crystal; space group; case; functional; remark; result
breaking of the Ta-O bond in a cluster model of Ta2O5, TaO(OH)2-OTaO(OH)2, on reaction with HF2⁻ in the aqueous phase; -; 4 further explicit waters, etchant at 1 mol/L, a path on which the metal first binds the new group; ωB97M-V/C-PCM//B3LYP-D4; "this method missed its lab check; the change with temperature is unreliable; the metal has fewer neighbors than in many solids, so may react far more easily than its film; the metal may hold too few waters; ωB97M-V's barriers on metals are below measured ones; forms with a further bridge, which can be much lower, were left out"; lg(k/s⁻¹) per bond from Eyring theory at 80 °C and c(etchant) = 1 mol/L 2.3
NbAl3; I4/mmm; Ca on Nb's site, rich limits set by the pure elements or spontaneous vacancies, ignoring other compounds; RPBE on r2SCAN geometries; not checked against measurements; "solution energy of Ca under Nb-rich conditions, relative to bulk Ca 2.50 eV; solution energy of Ca under Al-rich conditions, relative to bulk Ca 0.83 eV"
amorphous In-Zn-O with In:Zn = 1:3; -; "O atom (bonded to 1 In and 3 Zn; 3.48 Å from the defect) at an O vacancy holding one H (charge +1; as H on metal; the missing O was bonded to 1 In and 3 Zn; nearest metals In at 1.8 Å, Zn at 2.1 Å, Zn at 2.2 Å, Zn at 2.2 Å and In at 3.3 Å)"; HSE06 on r2SCAN geometries; "such values missed their lab check; a learned potential made the glass"; electric quadrupole coupling constant C_Q of the O-17 nucleus -2.58 MHz
a-Al2O3/a-InGaZn4O7 stack; -; "O atom (bonded to 2 Al at 1.77 to 1.90 Å and 1 Ga at 1.86 Å; 0.4 Å into the amorphous Al2O3 from the interface) in a stack"; PBEsol ΔSCF on HSE06 geometries; "atoms' shifts narrowly missed their lab check; one small model of the interface"; "EB − ⟨EB⟩ for O 1s (average taken inside the amorphous Al2O3) 0.63 eV; O 1s binding-energy shift in the initial-state approximation, referenced to the mean line inside the amorphous Al2O3 layer 0.99 eV; final-state (relaxation) component of the O 1s chemical shift referenced to the mean peak position inside the amorphous Al2O3 -0.36 eV"
InGaZnO4 in a low-density amorphous state at 5.53 g/cm³; -; "H atom (neighbours In at 1.69 Å (which has 3 O); nearest O at 2.50 and 2.67 Å) at an O vacancy with one H 2.7 Å away (charge -1; as H on metal; the missing O was bonded to 2 In and 1 Zn; the metals nearest to the vacant site are Zn at 1.7 Å, In at 1.7 Å, In at 2.3 Å, Zn at 3.2 Å and In at 3.3 Å)"; HSE06 on r2SCAN geometries; "such values missed their lab check, which had only other elements; a learned potential made the glass; metals trap two of the electrons, and in HSE06 such forms are almost never as stable as charge +1"; "²H quadrupole coupling constant C_Q 0.069 MHz; asymmetry parameter η of the electric field gradient tensor 0.04"
cubic yttrium(III) oxide; Ia-3; oxygen-site nitrogen next to a vacancy on the yttrium sublattice, charge -1, spin 1/2, on the Y site with 6 O at a mean 2.28 Å, about C1 symmetry, nucleus: O with 4 Y at 2.26 to 2.34 Å, 2.89 Å from the atom with the most spin; HSE06 hybrid DFT; this charge is never the stable one; "isotropic part of the ¹⁷O hyperfine tensor -6.78 MHz; anisotropic ¹⁷O hyperfine coupling constant b (A∥ = a + 2b) -3.60 MHz; nuclear quadrupole coupling constant of ¹⁷O -0.95 MHz; ηQ 0.48; spin density integrated over the atom's Voronoi cell 0.023 electrons; s-orbital spin population in the atom's PAW sphere 0.001 electrons"
α-cristobalite SiO2(101) with 4.9 single silanols per nm²; -; "band of the Hf-C stretch of CH3 bonded to Hf (mixed with the torsion of OH bonded to Si; one mode per cell) at the reacting site after the step O-H* + HfCp2Me2 → O-Hf(C5H5)2Me* + CH4, 1.6 nm² cell"; r2SCAN+rVV10; "not checked against measurements; the product may have lower forms"; IIR per cell (E ⊥ surface) 0.2 km/mol
gaseous PtCl2; -; name: platinum dichloride; binary-encounter-Bethe (BEB) theory on G0W0 levels//ωB97X-D3(BJ); not checked against measurements; "peak electron-impact TICS 12.8 Å²; electron energy E_max at peak ionization cross section 72 eV"
amorphous In-Zn-O with In:Zn = 1:1; -; "H atom (neighbours In at 1.88 Å (which has 4 O), Zn at 1.99 Å (5 O), In at 2.16 Å (5 O); nearest O at 2.54 and 2.54 Å) at interstitial H (charge -1; as H on metal; nearest metals In at 1.9 Å, Zn at 2.0 Å, In at 2.2 Å, In at 3.0 Å and In at 3.4 Å)"; HSE06 on r2SCAN geometries; "such values missed their lab check, which had only other elements; a learned potential made the glass; usually not the lowest form at this charge; includes a lasting rearrangement of the glass"; "²H quadrupole coupling constant C_Q 0.032 MHz; asymmetry parameter η of the electric field gradient tensor 0.50"
amorphous In-Zn-O with In:Zn = 1:5; -; "O atom (bonded to 4 Zn; 3.17 Å from the defect) at an O vacancy (charge 0; the missing O was bonded to 4 Zn; nearest metals Zn at 1.7 Å, Zn at 1.7 Å, Zn at 1.8 Å, Zn at 2.4 Å and Zn at 3.2 Å)"; r2SCAN meta-GGA; "such values missed their lab check; a learned potential made the glass"; "electric quadrupole coupling constant C_Q of the O-17 nucleus 2.66 MHz; asymmetry parameter η of the electric field gradient tensor 0.70"
clean (110) surface of GaAs; -; reaction Te (adatom) + As (top layer) → Te (top layer) + As (adatom) (incorporation of an adatom), 1.35 nm² cell; RPBE//r2SCAN+rVV10; not checked against measurements; energy of incorporation, negative when favorable 0.08 eV
GaN(10-10) surface with each top-layer Ga capped by one NH2 and each top-layer N by one H; -; band of the N-H stretch of hydrogen-bonded NH2 bonded to Ga (one mode per cell) at the reacting site after the step N-H* + HfCl4 → N-HfCl3* + HCl, 1.0 nm² cell; DFT (PBEsol); "not checked against measurements; the product may have lower forms; rough, from few k-points"; total in-plane IR intensity per cell (both components added) 1100 km/mol
amorphous Ga2O3; -; "O atom (bonded to 3 Ga; 3.22 Å from the defect) at an O vacancy with one H 2.5 Å away (charge -1; as H on metal; the missing O was bonded to 3 Ga; the metals nearest to the vacant site are Ga at 1.1 Å, Ga at 1.6 Å, Ga at 2.5 Å, Ga at 3.1 Å and Ga at 3.4 Å)"; r2SCAN meta-GGA; "not checked against measurements; a learned potential made the glass; metals trap two of the electrons; without the cell's charged background, about 0.2 eV higher per unit of positive charge; with the core hole its sign may differ"; "ΔEB(O 1s, initial state) with respect to the pristine-film O average 0.07 eV; change in the atom's initial-state O 1s binding energy on introducing the defect -0.19 eV"
NiCl2 adsorbed on (110)-oriented, Al/Ni-terminated NiAl after prior adsorption of 12.8 H atoms per nm²; -; 0.94 nm² cell; rev-vdW-DF2; "this method missed its lab check on clean surfaces; the layer rearranges into a higher form than its reference, and a lower one may exist"; "ΔE_ads (negative for stable adsorption) -3.06 eV; change in adsorption energy relative to the clean surface (positive = weaker binding) 0.03 eV"
amorphous Si3N4 with 4.3 NH2 and 4.3 NH per nm²; -; "etch step (*N)2SiF2 + HCl(g) → (*N)SiClF2 + *NH (HCl breaking the Si-N back bond; once the site has reacted with 1 HF), at the Si that starts bonded to F at 1.59, F at 1.60, N at 1.71 and N at 1.73 Å, whose 1.71 Å bond breaks, 1.16 nm² cell"; RPBE//r2SCAN+rVV10; "not checked against measurements; one patch of a glass that a learned potential made; one site of one small amorphous model; the surface is metastable, as it has a lower form"; reaction energy from separated reactants to product at the most favorable site found -0.69 eV
reaction SiH3Cl* → SiH3* + Cl* on Ni-terminated δ-Ni2Si(100) (axes b < a < c) precovered with 5.7 CO per nm²; -; 1.05 nm² cell; RPBE//rev-vdW-DF2; "the layer rearranges into a higher form than its reference, and a lower one may exist; it may split as it lands; the barrier may be too high, as the path starts above the reactants' lowest state; no saddle was found on the path"; peak energy of the proposed reaction pathway with respect to the adsorbed reactant 1.25 eV
diamond (carbon); -; zirconium on a lattice site, charge -1, spin 1/2, about D2d symmetry, nucleus: C with 4 C at 1.48 to 1.57 Å, 2.61 Å from the atom with the most spin, mean of 8 alike; HSE06 hybrid DFT; -; "smallest-magnitude principal value of the ¹³C hyperfine tensor 51.2 MHz; A(¹³C) principal value (second largest in magnitude) 51.3 MHz; ¹³C hyperfine tensor eigenvalue with the largest absolute value 54.3 MHz; core-polarization contribution to the ¹³C isotropic hyperfine coupling constant 0.48 MHz"
Si(100)-(2×1):H with H–Si–Si–H dimers; -; "F atom (bonded to Ta; F-Ta 1.87 Å; one of 4 alike) of intact adsorbed TaF5, coverage 0.85 per nm²"; HSE06 ΔSCF on r2SCAN+rVV10 geometries; "not checked against measurements; less sure, as electrons probably drifted into a level that the hole pulls down"; core-level F 1s binding-energy shift relative to F bonded to Ta in gaseous TaF5, a mean over 5 such atoms -2.52 eV
HfZrO4 (HZO); Pc; hafnium-site aluminum next to hafnium-site yttrium, polar orthorhombic phase, Hf and Zr in alternate (001) planes, charge -2, atom: Y with 7 O at 2.16 to 2.45 Å, part of the defect; r2SCAN ΔSCF; such values missed their lab check, which had only other elements; "Y 3d binding energy minus that of yttrium substituting for hafnium in charge state -1 -0.04 eV; initial-state contribution to the Y 3d core-level shift relative to substitutional Y on the Hf site in charge state -1 -0.02 eV; final-state screening term in ΔEB(Y 3d) relative to Y_Hf(q = -1) -0.02 eV"
amorphous In-Ga-Zn oxide (In:Ga:Zn = 10:1:1); -; "In atom (bonded to 5 O; 3.97 Å from the defect) at an O vacancy holding two H (charge +2; as one H on metal and a hydroxyl; the missing O was bonded to 2 In and 1 Ga; nearest metals Ga at 1.8 Å, In at 2.0 Å, In at 2.3 Å, In at 3.2 Å and In at 3.5 Å)"; LAK on r2SCAN geometries; "such values missed their lab check, which had only other elements; a learned potential made the glass; the sign means little, as η is near 1"; ¹¹⁵In NMR quadrupolar coupling parameter C_Q 252 MHz
amorphous In-Zn-O with In:Zn = 2:1; -; "O atom (bonded to 3 In; 3.57 Å from the defect) at an O vacancy holding two H (charge +2; as one H on metal and a hydroxyl; the missing O was bonded to 4 In; nearest metals In at 1.9 Å, In at 2.0 Å, In at 2.4 Å, In at 2.6 Å and In at 3.3 Å)"; r2SCAN meta-GGA; "such values missed their lab check; a learned potential made the glass; includes a lasting rearrangement of the glass"; "electric quadrupole coupling constant C_Q of the O-17 nucleus 4.36 MHz; asymmetry parameter η of the electric field gradient tensor 0.21"
AlN (aluminum nitride); P63mc; beryllium interstitial at an a-type edge dislocation threading along [0001], Burgers vector 1/3⟨11-20⟩, line along [0001], glide plane (1-100), core structure: 4 ring, one defect per 10.0 Å of line; HSE06 on r2SCAN geometries; "the same calculation in r2SCAN missed its lab check in Si; the clean core has a lower form, which was corrected for"; "Eb to the dislocation (Eb > 0 attractive), EF at midgap, q_core = 0, q_bulk = +2 4.07 eV; segregation energy to the dislocation for charge state +2, sign chosen so that positive means attraction 2.47 eV; segregation energy to the dislocation for charge state +1, sign chosen so that positive means attraction 4.20 eV; segregation energy to the dislocation for charge state 0, sign chosen so that positive means attraction 6.48 eV"
gaseous Zn(dmae)2; -; name: bis(2-dimethylaminoethoxo)zinc; binary-encounter-Bethe (BEB) theory on G0W0 levels//ωB97X-D3(BJ); not checked against measurements; "total electron ionization cross section at 10 eV 0.564 Å²; total electron ionization cross section at 12 eV 1.79 Å²; total electron ionization cross section at 15 eV 4.51 Å²; total electron ionization cross section at 20 eV 10.9 Å²; total electron ionization cross section at 30 eV 20.9 Å²; total electron ionization cross section at 50 eV 30.3 Å²"
amorphous mixed oxide of indium, gallium and zinc in the atomic proportions 3:1:1; -; "O atom (bonded to 2 In and 1 Zn; 2.79 Å from the defect) at an O vacancy (charge +2; the missing O was bonded to 3 In and 1 Zn; nearest metals In at 2.5 Å, In at 2.6 Å, Zn at 2.7 Å, In at 2.9 Å and In at 3.4 Å)"; r2SCAN meta-GGA; "not checked against measurements; a learned potential made the glass; without the cell's charged background, about 0.2 eV higher per unit of positive charge; with the core hole its sign may differ"; "ΔEB(O 1s, initial state) with respect to the pristine-film O average -0.11 eV; change in the atom's initial-state O 1s binding energy on introducing the defect 0.01 eV"
monoclinic hafnium dioxide; -; hafnium-site yttrium next to interstitial hydrogen, net spin 1 μB at charge -1 and 0 μB at charge -2, in a metastable form at charge -2; DD-r2SCAN; "one charge is never the lowest (negative U); the pair isn't bound at some charges"; "configuration-coordinate difference ΔQ between the q = -1 and q = -2 equilibrium geometries 2.33 amu^½ Å; maximum atomic displacement between charge states -1 and -2 0.13 angstrom"
gaseous Re(SiCl3)Cl4; -; -; ωB97M-V//ωB97X-D3(BJ); -; multiplicity of the most stable spin state 3
reaction AlH3(N(CH3)3)* → AlH3* + N(CH3)3* on Al-terminated Al3Ti(110) precovered with 7.1 CH3 per nm²; -; 1.4 nm² cell; RPBE//rev-vdW-DF2; "an adsorbed state may be short-lived; the layer has a lower arrangement that the search missed; the search may have missed a lower arrangement of the layer; the layer is metastable; the reactant is unbound in this method, so this means little; the top lies below the separated reactants or products"; activation energy (Ea) relative to the adsorbed reactant state -0.15 eV
amorphous phase of Hf2Si2O5N2; -; reaction Si-N + H2 → Si-H + H-N of one molecule with one Si-N bond, at one 1.74 Å bond picked as typical, with the attacked Si bonded to 1 O and 3 N, and the leaving N to 2 Si and 1 Hf at angles of 91° and 138° to the bond, in the product; r2SCAN+rVV10; "a learned potential made the glass; the attacked bond doesn't fully break"; "d(Si–N) between the attacked and leaving atoms 2.05 angstrom; distance of the molecule's attacking hydrogen atom from the attacked silicon atom 1.49 angstrom; H(attacking)–H(transferred) distance 3.29 angstrom; distance between the leaving N and the transferred H 1.03 angstrom"
amorphous mixed oxide of indium, gallium and zinc in the atomic proportions 2:1:1; -; "O atom (neighbours Ga at 1.85 Å (which has 3 O), Zn at 1.93 Å (5 O), In at 2.07 Å (5 O); 2.33 Å from the defect) at an O vacancy (charge 0; the missing O was bonded to 1 In and 2 Ga; nearest metals Ga at 1.1 Å, Ga at 1.7 Å, In at 2.6 Å, In at 3.0 Å and Zn at 3.3 Å), 1 eV broadening, energy scale calibrated to ZnO's measured peak"; LAK with a full core hole on r2SCAN geometries; "such values missed their lab check; a learned potential made the glass"; O K-edge XAS peak position (5th of 5 peaks) 545.3 eV
amorphous phase of GeS2; -; one triplet O2 molecule, at one cell's bottleneck, centred 2.62 Å from the nearest atom of the undisturbed glass, closest contact O to S 2.84 Å, at the transition state; r2SCAN+rVV10; "a learned potential made the glass; the search can miss sites where the gas takes an electron or reacts; the top is approximate, as no saddle converged"; "largest harmonic wavenumber of the guest species with the host immobilized 1570 cm-1; harmonic vibrational frequency of the guest's 2nd highest mode with the glass atoms frozen 160 cm-1; 3rd highest harmonic eigenfrequency of the guest with the glass immobilised 150 cm-1; 4th highest guest harmonic frequency in the frozen-host approximation 130 cm-1; 5th highest guest harmonic frequency in the frozen-host approximation 110 cm-1"
amorphous mixed oxide of indium, gallium and zinc in the atomic proportions 1:1:4; -; "Zn atom (bonded to 4 O; 3.71 Å from the defect) at an O vacancy (charge 0; the missing O was bonded to 4 Zn; nearest metals Zn at 1.6 Å, Zn at 1.7 Å, Zn at 1.8 Å, Zn at 1.8 Å and Ga at 3.5 Å)"; r2SCAN meta-GGA; "not checked against measurements; a learned potential made the glass; with the core hole its sign may differ"; "ΔEB(Zn 1s, initial state) with respect to the pristine-film Zn average -0.26 eV; change in the atom's initial-state Zn 1s binding energy on introducing the defect -0.01 eV"
hexagonal boron nitride; -; nitrogen-site oxygen next to nitrogen-site oxygen, at the measured lattice, charge -1, spin 1/2, about C1 symmetry, nucleus: B with 3 N at 1.44 to 1.48 Å, 3.47 Å from the atom with the most spin; HSE06 hybrid DFT; in a test radical the isotropic part was over 25% off the all-electron value; "isotropic hyperfine parameter a for ¹¹B 3.57 MHz; ¹¹B anisotropic hyperfine constant b (A∥ = a + 2b) 2.21 MHz"